Task: estimate the r2SCAN meta-GGA result for Ag₂InGaTe₂Se₂ in P1.
Answer: formation energy per atom -0.44 eV/atom

Q: What does r2SCAN meta-GGA give for D022 TaPt₃ in I4/mmm?
A: The magnetic moment is 0.00 Bohr magnetons per atom.

Task: estimate the r2SCAN+D4 result for LuTe₃ (lutetium tritelluride) in Cmcm.
Answer: shear modulus G 23 GPa and elastic modulus (E) 59 GPa

Q: What does r2SCAN+rVV10 give for PbSnS2 in P21/m?
A: The volume per atom is 25.3 Å3/atom.

Task: estimate the HSE06 hybrid DFT result for β-zirconium molybdate.
Answer: magnetic moment 0.00 Bohr magnetons per atom

Task: estimate the r2SCAN meta-GGA result for Ba₂WO₅ in Pnma.
Answer: theoretical density 7.28 g/cm³, formation energy ΔEcp relative to the most competing phases -23 meV atom⁻¹ and E_coh 6.23 eV/atom

Task: estimate the HSE06 hybrid DFT result for Ir2SnP2Te in Pc.
Answer: magnetic moment 0.00 Bohr magnetons per atom

Q: What does the Bethe-Salpeter equation for an X-ray absorption spectrum (on r2SCAN's bands) give for ZnAlNOF₆ in C2/m?
A: The BSE-calculated cross-section σ at the first peak of the nitrogen K-edge NEXAFS spectrum is 10.76 Mb.

Task: estimate the r2SCAN meta-GGA result for the (112) surface of Hf3TiO8 in I-42m.
Answer: surface energy γ 1.47 J m⁻²

Q: What does DFT (PBEsol) give for Ta₃Mo₃N₄ in Amm2?
A: The volume per atom is 11.4 Å3/atom.

Q: What does r2SCAN meta-GGA give for Pb₅Bi₄Sn₂Te₁₁Se₂ in P-1?
A: The bulk modulus B0 is 27 GPa.

Q: What does Boltzmann equation in PET-MAD, on a structure that the potential relaxed and DFT didn't give for ZnIn₂SnP₄ in I-42m (temperature: 300)?
A: The coherence (tunnelling) conductivity normalised to total κL at 300 K (BTE, MLIP force constants) is 0.14 %, the four-phonon scattering fraction for heat-carrying phonons at 300 K (BTE, MLIP) is 18.9 %, the MFP below which phonons contribute 50% of κ_lat at 300 K (ML potential, BTE) is 389.1 nm, the BTE-calculated a-axis lattice thermal conductivity κL at T = 300 K using a machine learning potential (MLP) is 37.95 W/(m·K), the κL along b at 300 K (BTE, MLIP) is 37.95 W/(m·K) and the c-axis lattice thermal conductivity at 300 K from the Boltzmann transport equation with a machine-learned potential is 37.90 W/(m·K).

Q: What does r2SCAN meta-GGA give for the (106) face of Li₂AgIn₂AlTe₆ in I-42d?
A: The surface energy γ is 0.36 J m⁻².

Task: estimate the HSE06 hybrid DFT result for MgIn₃GeP₅ in C222₁.
Answer: magnetic moment 0.00 Bohr magnetons per atom

Task: estimate the HSE06 hybrid DFT result for NaGaSnO₄ in Pnma.
Answer: calculated smallest direct gap 3.48 eV and bandgap calculated with spin–orbit coupling (SOC) 3.43 eV

Task: estimate the r2SCAN meta-GGA result for TlLaO₃ in P6₃cm.
Answer: formation energy per atom -2.29 eV/atom

Task: estimate the r2SCAN meta-GGA result for GeSiAs₂ in Cm.
Answer: ε∞ (r2SCAN) 4.89

Q: What does r2SCAN meta-GGA give for the (221) face of Sc₃AlB in Pm-3m?
A: The surface energy γ is 1.55 J m⁻².

Task: estimate the r2SCAN+rVV10, from the optical spectrum result for Ag₂Hg₃Ge₃S₆ in I-4m2.
Answer: conduction-electron plasma energy 3.29 eV

Task: estimate the HSE06, with r2SCAN's spin-orbit correction result for MgZnGe2As4 in C2.
Answer: calculated photodiode band gap 1.25 eV

Task: estimate the r2SCAN meta-GGA result for La₃Pd₃Se₄ in I-43d.
Answer: theoretical density 7.68 g/cm³, formation energy ΔEcp relative to the most competing phases 212 meV atom⁻¹, E_coh 4.89 eV/atom and D(EF) 1.03 per eV per atom

Q: What does r2SCAN meta-GGA give for ScSbO₄ in P2/c?
A: The bulk modulus B0 is 182 GPa.

Task: estimate the HSE06 hybrid DFT result for Al₂WSiON₄ in P3m1.
Answer: calculated bandgap energy 1.02 eV

Q: What does r2SCAN, from the optical spectrum give for LaSm₂Th₄N₇ in P1?
A: The conduction-electron plasma energy is 4.98 eV.